Simulation summary

PBEsol predicts that Ga6N3P2As (Pmm2) has a density of electronic states g(E) within roughly 0.4 eV on either side of the Fermi level of 0.065 states/eV per atom.
vdW-DF2 predicts that Ag3Rh3Ni6Al4 (Cm) has a density of electronic states g(E) within roughly 0.4 eV on either side of the Fermi level of 0.844 states/eV per atom.
r2SCAN predicts that IrGa4Al (I4/mcm) (-3.6% biaxial strain in the (001) plane, other dimensions held) (remark: doubtful: the average over energy may be far from the value at the Fermi level itself, and can even change the other way) has a density of electronic states g(E) within roughly 0.4 eV on either side of the Fermi level of 0.346 states/eV per atom.
PBEsol+D3 predicts that Cd2Ga2Sn3 (P-1) (50% unlike-species pairs, P-1 ordering) has a density of electronic states g(E) within roughly 0.4 eV on either side of the Fermi level of 0.433 states/eV per atom.
HLE17 predicts that Pb2HfNbO6 (P4/mmm) (33% unlike-species pairs, P4/mmm ordering) has a density of electronic states g(E) within roughly 0.4 eV on either side of the Fermi level of 0.334 states/eV per atom.
LDA predicts that Mn3GeSn2 (P6/mmm) (ferromagnetic) has a density of electronic states g(E) within roughly 0.4 eV on either side of the Fermi level of 0.899 states/eV per atom, a spin polarisation in the vicinity of the Fermi level of 8.67 % and a largest on-site spin moment of 2.176 Bohr magnetons.
r2SCAN-L gives CaAg5AlGa (Cmcm) a density of electronic states g(E) within roughly 0.4 eV on either side of the Fermi level of 0.321 states/eV per atom.
rVV10 gives Np2Se5 (P42/nmc) a density of electronic states g(E) within roughly 0.4 eV on either side of the Fermi level of 1.209 states/eV per atom and a spin polarisation in the vicinity of the Fermi level of 87.79 %.
PBEsol gives MoRu4Al3 (Cmmm) (Cmmm order with 33% unlike pairs) (remark: doubtful: it relaxed to a cell whose proportions differ from the given one's by over 8%) a density of electronic states g(E) within roughly 0.4 eV on either side of the Fermi level of 0.466 states/eV per atom and a ΔE vs. I4/mmm order of 7.849 meV/atom.
PBEsol predicts that Sr4In4AsP3 (Pm) has a density of electronic states g(E) within roughly 0.4 eV on either side of the Fermi level of 0.218 states/eV per atom.
r2SCAN gives Li5Ir6Al (Immm) a density of electronic states g(E) within roughly 0.4 eV on either side of the Fermi level of 0.820 states/eV per atom.
r2SCAN predicts that Ta5Mo3N8 (Amm2) has a density of electronic states g(E) within roughly 0.4 eV on either side of the Fermi level of 0.392 states/eV per atom, a polycrystalline shear modulus in the Voigt-Reuss-Hill approximation of 193.1 GPa, an E_Hill of 491.3 GPa, a νH of 0.272, a polycrystalline longitudinal elastic wave velocity vl of 6.877 km s⁻¹ and a S-wave velocity of the polycrystalline material of 3.850 km s⁻¹.
PBEsol gives La3Cr2N6 (I4/mmm) (no spin) a density of electronic states g(E) within roughly 0.4 eV on either side of the Fermi level of 0.626 states/eV per atom and a ΔE vs. ferromagnetic start of -1.08 meV per Cr atom.
r2SCAN predicts that LaRuMnSi2 (F222) has a density of electronic states g(E) within roughly 0.4 eV on either side of the Fermi level of 0.560 states/eV per atom, a spin polarisation in the vicinity of the Fermi level of -4.45 %, a largest on-site spin moment of 3.485 Bohr magnetons and a ΔE vs. I-4m2 order of 35.33 meV/atom.
rVV10 gives ZrVPt2Se8 (P2/m) a density of electronic states g(E) within roughly 0.4 eV on either side of the Fermi level of 0.436 states/eV per atom, a spin polarisation in the vicinity of the Fermi level of 40.31 % and a largest on-site spin moment of 1.342 Bohr magnetons.
r2SCAN predicts that Mo6Pt7 (R-3m) has a density of electronic states g(E) within roughly 0.4 eV on either side of the Fermi level of 0.828 states/eV per atom.
LDA (VWN) gives ScCu2Zn (Fm-3m) a density of electronic states g(E) within roughly 0.4 eV on either side of the Fermi level of 0.561 states/eV per atom.
r2SCAN predicts that Ta8Co3NiAl12 (R-3m) (at 10 GPa) has a density of electronic states g(E) within roughly 0.4 eV on either side of the Fermi level of 0.666 states/eV per atom.
PBEsol predicts that Ni3Pd3Sn2 (P21/m) (+1.5% shear deformation between [001] and [010]) has a density of electronic states g(E) within roughly 0.4 eV on either side of the Fermi level of 0.687 states/eV per atom, an E_strained − E_unstrained of 0.641 meV/atom and a shearing stress of 0.954 GPa.
r2SCAN+rVV10 gives Mg2NCl (P-6m2) a density of electronic states g(E) within roughly 0.4 eV on either side of the Fermi level of 0.711 states/eV per atom.
OFR2 gives Ga7P3AsSb3 (Imm2) a density of electronic states g(E) within roughly 0.4 eV on either side of the Fermi level of 0.443 states/eV per atom.
PBEsol predicts that RuBi2O6 (C2/m) (-1.6% biaxial strain in the (100) plane) has a density of electronic states g(E) within roughly 0.4 eV on either side of the Fermi level of 0.321 states/eV per atom, an E_strained − E_unstrained of 5.761 meV/atom and an avg. in-plane stress (+ = tension) of -4.215 GPa.
WC predicts that TaNiPd (Pmmn) has a density of electronic states g(E) within roughly 0.4 eV on either side of the Fermi level of 0.536 states/eV per atom.
r2SCAN predicts that Ti8Fe6IrPt (I4/mmm) ((110) plane strained biaxially by -1%) has a density of electronic states g(E) within roughly 0.4 eV on either side of the Fermi level of 0.728 states/eV per atom, an E_strained − E_unstrained of 3.286 meV/atom and an avg. in-plane stress (+ = tension) of -3.853 GPa.